DFT (PBEsol) gives tetragonal Ag2MgSiO4 (I-4) (at 2 GPa) (remark: doubtful) a harmonic average of the effective mass of holes over crystal directions of 2.258 m0.